r²SCAN-D4/SMD//B3LYP-D4 run on aqueous cleavage of the Si-C bond of Si(OH)3-CH2NH2 (a cluster model of a low-k film, as made or after a plasma) by acid hydrolysis with H3O⁺, with 3 extra explicit water molecules and 1 M etchant, via an associative route (remark: this method missed its lab check) finished: relative Gibbs energy of the pre-reactive complex (25 °C, separated reactants as zero) = -46.6 kJ/mol, Gibbs free energy of the first transition state (Si-O bond formation) relative to the separated reactants at 25 °C = -3.8 kJ/mol, ΔGIM relative to the sum of the isolated reactants (adduct intermediate, T = 25 °C) = -5.4 kJ/mol, Gibbs free energy of TS2 (Si–C bond cleavage with 2 H transfers) relative to the separated reactants at 25 °C = 105.1 kJ/mol, G(product complex) − G(separated reactants) at 25 °C = -157.8 kJ/mol
PBEsol on r²SCAN geometries run on interstitial Al atom in a-SiC:H with 42% H, lowest-energy site per supercell, averaged over supercells (remark: not checked against measurements; the glass is a bond-switching model; charge or spin leaves the guest in some cells; a charge between them is left out, as it didn't stay on the guest; inside a band) finished: (+/3+) transition level above the valence band = -0.49 eV
r²SCAN+rVV10 run on wurtzite GaN with Gd on 16.7% of the cation sites, (0001) film at -1% biaxial strain, one quasi-random Ga40Gd8N48 cell, single domain (remark: not checked against measurements) finished: piezoelectric constant e33 = 0.99 C/m2, piezoelectric constant e31 = -0.61 C/m2, piezoelectric constant e15 = -0.43 C/m2, piezoelectric stress constant e31,f of a clamped thin film = -0.99 C/m2
HSE06 on r²SCAN geometries run on amorphous oxide with a metal composition of In:Ga:Zn = 10:1:1, In atom (neighbours O at 2.12, 2.15, 2.21, 2.27, 2.29 and 2.38 Å; nearest metal In at 3.39 Å; 5.1 Å from the defect) at an O vacancy (charge +1; the missing O was bonded to 2 Ga and 1 Zn; nearest metals Ga at 1.8 Å, Ga at 1.9 Å, Zn at 2.1 Å, Ga at 3.2 Å and In at 3.5 Å) (remark: not checked against measurements; a learned potential made the glass; it may ionize in a larger cell; this method's Ga and In couplings were 30 to 70% too small in two measured radicals; the isotropic part lacks core polarization; this form is never the stable one in HSE06) finished: Fermi contact term for ¹¹⁵In = 112 MHz, ¹¹⁵In hyperfine interaction along the principal axis of weakest coupling = 111 MHz, intermediate-magnitude principal value of the ¹¹⁵In hyperfine tensor = 111 MHz, largest-magnitude eigenvalue of the In-115 hyperfine matrix = 115 MHz
transition-state theory on rev-vdW-DF2//r²SCAN+rVV10 run on clean C54-TiSi2(001), tetrakis(dimethylamido)hafnium adsorbed on a full inhibitor layer of butanal (bound by butanal → C4H7O* + H*; 3.8 per nm²), less one molecule per cell,, 1.57 nm² slab cell, gas phase at 10 Pa (remark: not checked against measurements; the inhibitors move aside, over an unknown barrier; the slab has a lower form; with estimated vibrations) finished: common logarithm of the fraction of sites occupied by the intact molecule at equilibrium at 250 °C, disregarding reactions = -6.4
PBE0-D3(BJ)/SMD//B3LYP-D4 run on the aqueous cleavage of the Si-Cl bond of Si(OSiH3)2(OH)-Cl (a cluster model of SiO2 with leftover Cl) by water, 3 further explicit waters, in pure water, associative path (remark: this method missed its lab check) finished: Δ‡G at 25 °C (greatest increase from the reactants or any preceding local minimum) = 47.3 kJ/mol, base-10 logarithm of the per-bond Eyring rate (s⁻¹) in neat water at 25 °C = 4.5
r²SCAN+rVV10 run on ZrO2 (polar orthorhombic, Pca2_1) co-doped with Y on 12.5% and Ge on 6.25% of cation sites, with charge-compensating vacancies on 3.12% of the O sublattice, fully relaxed, single Zr26Y4Ge2O62 SQS (remark: not checked against measurements; the polar phase is strongly distorted) finished: computed electronic band gap (counting any defect levels) = 4.20 eV
rev-vdW-DF2 run on SiCl(CH3)3(ads) on Cu(111) finished: ΔE_ZPE upon adsorption = 0 eV, net atoms-in-molecules (AIM) charge of the adsorbate = -0.02 e, ΔΦ upon adsorption (1 adsorbate per 0.9 nm²) = -1.00 eV, highest harmonic vibrational frequency of the adsorbate = 3030 cm⁻¹
HSE run on 4H-silicon carbide, F-N pair (FC–NC), 4H polytype, charge +1, spin 1/2, on the hexagonal site of C and the quasi-cubic site of C, about C1 symmetry, nucleus: F with 1 Si at 1.61 Å, part of the defect, 2.24 Å from the atom with the most spin (remark: this charge is never the stable one; in a test radical the isotropic part was over 25% off the all-electron value) finished: isotropic part of the fluorine-19 hyperfine coupling = 233 MHz, anisotropic hf coupling A_aniso of ¹⁹F (A∥ = A_iso + 2A_aniso) = 45.7 MHz
rev-vdW-DF2 run on adlayer of acac on Si-terminated CoSi2(111), 1.49 nm² cell, acac: acetylacetonate finished: Φ at 0.7 adsorbates per nm² = 4.17 eV, mean Bader partial charge summed over each adsorbate, at 0.7 adsorbates per square nanometer = -1.00 e, Φ at 1.3 adsorbates per nm² = 3.50 eV, mean Bader partial charge summed over each adsorbate, at 1.3 adsorbates per square nanometer = -1.04 e, Φ at 2.0 adsorbates per nm² = 3.21 eV, mean Bader partial charge summed over each adsorbate, at 2.0 adsorbates per square nanometer = -1.10 e
ωB97M-V//ωB97X-D3(BJ) run on gas-phase dissociative electron attachment e⁻ + CH2C≡CH → C2H⁻ + CH2, parent molecule: propargyl radical (remark: not checked against measurements) finished: thermochemical onset at 0 K = 3.29 eV
rev-vdW-DF2//r²SCAN+rVV10 run on a-SiO2 with a surface OH coverage of 4.1 per nm², reaction [C2F3O2]* + Ru(EtCp)2 → EtCp* + [C2F3O2]Ru(EtCp) (Ru(EtCp)2 = bis(ethylcyclopentadienyl)ruthenium) at a full inhibitor layer of CF3COOH (bound by CF3COOH + OH* → C2O2F3* + H2O; 3.4 per nm²), 1.45 nm² supercell (remark: not checked against measurements; crowded by its periodic images; from a constrained structure, not a true saddle; one patch of a glass that a learned potential made; the slab has a lower form) finished: activation barrier from the adsorbed state = 3.29 eV
RPBE//rev-vdW-DF2 run on the reaction CH3N(C)CH3* + O* → CH3N(C)CH2* + OH* on W(110) (remark: not checked against measurements) finished: surface reaction energy ΔE, each adsorbate in its own cell = 1.03 eV
r²SCAN-D4//ωB97X-D3(BJ) run on gas-phase reaction between ScCl3 and SiH2 yielding the insertion product Sc(SiH2Cl)Cl2 (remark: the same calculation in ωB97M-V missed its lab check on transition metals' reaction enthalpies; the bond is only partly broken in the product) finished: ΔrH(298 K) = -181.9 kJ/mol
ωB97M-V//r²SCAN+rVV10 run on amorphous TiO2 with 4.1 OH per nm², reaction O-H* + MoOF4 → O-MoOF3* + HF, 1.46 nm² cell (remark: not checked against measurements; one patch of a glass that a learned potential made) finished: final-state energy with products adsorbed, relative to reactants at infinite separation = -0.90 eV, reaction energy to the fully separated products, referenced to the separated reactants = -0.45 eV, energy of the separated products relative to the separated reactants, with surface annealing = -0.56 eV, desorption energy of the gaseous by-product = 0.45 eV
LAK on r²SCAN geometries run on non-crystalline InGaZnO4 formed by cooling at 270 kelvin per picosecond, O atom (of a hydroxyl; neighbours Zn at 2.04 Å (which has 4 O), Zn at 2.08 Å (4 O), Ga at 2.17 Å (3 O); H at 0.979 Å; 0.98 Å from the defect) at interstitial H (charge -1; as a hydroxyl; nearest metals Zn at 2.4 Å, Zn at 2.5 Å, Ga at 2.5 Å, Zn at 2.9 Å and Zn at 3.1 Å) (remark: such values missed their lab check; a learned potential made the glass; metals trap two of the electrons, and in HSE06 such forms are almost never as stable as charge +1) finished: oxygen-17 quadrupolar coupling C_Q = -5.68 MHz, electric field gradient asymmetry parameter = 0.69
PBE0-D3(BJ)/SMD//B3LYP-D4 with 12 explicit outer waters run on complexation equilibrium VO2(H2O)4⁺ + C3H4O4 = VO2(C3H4O4)(H2O)3⁺ + H2O in aqueous medium, ligand, in any protonation state: malonate (remark: not checked against measurements, and ωB97M-V/SMD's mean absolute error on binding constants is 1.8 log units) finished: log K value for the reaction at 25 °C = -3.7
HISS run on Si dangling bond with two Si and one O back bonds near the Si(001)/Al2O3 interface, 0.6 Å into the Si from interface 1, the upper (001) face of Si against Al2O3, total charge +1, reaction: Si-H + H in a bond of the channel → bare Si + H2 (remark: one path at one site in one model; an end point may not be fully relaxed; the path dips below its end; the same calculation in HSE06 missed its lab check) finished: energy of the final state relative to the initial state = 0.34 eV
ωB97M-V//r²SCAN+rVV10 run on fluorinated wurtzite ZnO(10-10) with 11.9 F/nm², reaction Zn* + 2 F* + Htfac(g) → Zn vacancy + ZnF(tfac)(g) + HF(g) (tfac = trifluoroacetylacetonate) at a top Zn atom (originally bonded to 4 F and 1 O), 1.34 nm² surface cell (remark: r2SCAN+rVV10 missed its lab check on which materials etch; the surface is metastable, as it has a lower form) finished: overall reaction energy per atom removed = 2.14 eV
GGA-PBEsol run on ruthenium aluminide (RuAl) (space group Pm-3m), (3 2 -1) surface plane, stepped surface with (110) terraces, unreconstructed (remark: not checked against measurements) finished: surface formation energy = 2.78 J/m^2
r²SCAN run on a-In-Zn-O (cation ratio In:Zn = 1:1), O atom (bonded to 1 In and 3 Zn; 2.95 Å from the defect) at interstitial H (charge -1; as a hydroxyl; nearest metals In at 2.3 Å, In at 2.7 Å, Zn at 2.8 Å, In at 2.8 Å and Zn at 3.0 Å) (remark: not checked against measurements; a learned potential made the glass; it may ionize in a larger cell; metals trap two of the electrons, and in HSE06 such forms are almost never as stable as charge +1; includes a lasting rearrangement of the glass; without the cell's charged background, about 0.2 eV higher per unit of positive charge; with the core hole its sign may differ) finished: ΔEB(O 1s, initial state) with respect to the pristine-film O average = 0.36 eV, initial-state O 1s core-level binding energy shift relative to the same atom in the defect-free structure = 0.13 eV
RPBE on rescaled rev-vdW-DF2 geometries run on Al substituting for one Ru atom at a depth of 3.0 Å in Ru(10-10) (remark: the same calculation in rev-vdW-DF2 missed its lab check on pure metals) finished: ΔE_sub (Al from Al(s), Ru to Ru(s)) = -0.64 eV, segregation energy relative to the equivalent site 4.6 Å below the surface (negative if this site is favored) = 0.02 eV
r²SCAN+rVV10 run on clean p(2×2)-reconstructed Si(100) surface with asymmetric dimers, band of the rock of CH3 bonded to Si (the highest in wavenumber of 3 such; 3 modes per cell) at the reacting site after the step SiMe3Cl → SiMe3* + Cl*, cell area 1.2 nm² (remark: not checked against measurements; this method's intensities are noisy on Si and Ge, and weak ones by twofold or more; the product may have lower forms) finished: out-of-plane IR intensity per cell = 73 km/mol
CCSD(T)//ωB97X-D3(BJ) run on reaction TaO2I(g) + e⁻ → TaOI⁻(g) + O(g) (remark: not checked against measurements) finished: thermochemical onset at 0 K = 5.03 eV
ωB97X-D3(BJ) run on gaseous StBu⁺, singlet, rearranged, cation of: tert-butanethiyl radical finished: zero-point energy = 3.298 eV
r²SCAN with a full core hole run on a-In-Zn-O (cation ratio In:Zn = 1:3), mean spectrum of 8 random O atoms, defect-free quenched configuration #4, spectral broadening 1 eV, measured ZnO peak used as the energy calibration standard (remark: such values missed their lab check; a learned potential made the glass) finished: O K-edge onset energy (σ = 0.25 Mb) = 531.98 eV, spectral centroid Ec of the oxygen K-edge absorption in the range 528 to 548 eV = 538.48 eV, energy of the sole O K-edge XANES peak = 534.4 eV
HSE06 + Boltzmann transport with a constant relaxation time run on Hf3Cu4Si2 (space group P-62m), r2SCAN structure (remark: the same calculation in r2SCAN missed its lab check on Hall coefficients for a constant mean free path; the mean Hall coefficient's sign depends on the scattering that is assumed) finished: ordinary RH at 295 K (H ∥ a, low-field limit, negative if electron-like) = -1.64 ×10⁻¹⁰ m³/C, initial slope dρ_H/dB of the ordinary Hall resistivity at 295 K for B ∥ c (negative if electron-like) = 4.61 ×10⁻¹⁰ m³/C, low-field ordinary Hall constant at 295 K, averaged over field directions (positive if hole-like) = 0.444 ×10⁻¹⁰ m³/C
r²SCAN + transition-state theory with r²SCAN vibrations run on Al4Ca (space group I4/mmm), off-stoichiometric, +0.2 at.% Ca (remark: this method missed its lab check on diffusion in compounds; a lower path may exist) finished: Ea(Al, ⊥ c, 300 °C) for net transport, non-tracer = 0.46 eV, log10[D_Al (cm² s⁻¹)] for net mass transport, not tracer diffusion, at 100 °C, ⊥ c = -10.3, log10[D_Al (cm² s⁻¹)] for net mass transport, not tracer diffusion, at 300 °C, ⊥ c = -8.1, log10[D_Al (cm² s⁻¹)] for net mass transport, not tracer diffusion, at 400 °C, ⊥ c = -7.5, D0 of Al for net transport (not tracer), ⟂ c = 8e-05 cm²/s, activation volume for net-transport (non-tracer) diffusion of Al in the basal plane = -0.07 atomic volumes
HSE06 (relaxed in HSE06) run on interstitial hydrogen in amorphous indium zinc oxide (In:Zn = 1:2), number of atoms: 156, sample index: 1, Fermi level: CBM, reference: ½H2 (remark: a learned potential made the glass; the activation energy is too high, to judge by measurements) finished: E_f + Em (lowest formation energy, long-range migration barrier), q = +1 = 0.13 eV
HSE run on monolayer puckered SnSe (free-standing) containing Zn_Sn (remark: such sites, shapes and spins missed their lab check) finished: net magnetic moment from spin at q = -1 = 1 Bohr magnetons, nearest-neighbor Zn–Se distance in charge state -1 = 2.46 Å, Bader charge of the Zn atom in charge state -1 = 0.82 e, net magnetic moment from spin at q = -2 = 0.0 Bohr magnetons, nearest-neighbor Zn–Se distance in charge state -2 = 2.43 Å, Bader charge of the Zn atom in charge state -2 = 0.82 e
r²SCAN with spin–orbit coupling + Boltzmann transport with a constant relaxation time run on BaAg2As2 (space group I4/mmm), r2SCAN-optimized geometry (remark: the same calculation in r2SCAN missed its lab check on Hall coefficients for a constant mean free path; the mean Hall coefficient's sign depends on the scattering that is assumed) finished: ordinary RH at 295 K (H ∥ a, low-field limit, negative if electron-like) = 11.8 ×10⁻¹⁰ m³/C, initial slope dρ_H/dB of the ordinary Hall resistivity at 295 K for B ∥ c (negative if electron-like) = 1.15 ×10⁻¹⁰ m³/C, low-field ordinary Hall constant at 295 K, averaged over field directions (positive if hole-like) = 8.23 ×10⁻¹⁰ m³/C
PBEsol on rescaled r²SCAN geometries run on iridium (Ir) (space group Fm-3m), (100) cleavage, interlayer spacing 1.92 Å at the cleavage plane (remark: not checked against measurements) finished: ideal work of separation to form two surfaces relaxed with (1×1) periodicity = 6.65 J/m^2, unrelaxed work of separation (both surfaces combined) = 6.91 J/m^2, critical stress σc for rigid cleavage, estimated at the r²SCAN peak-stress opening = 50.1 GPa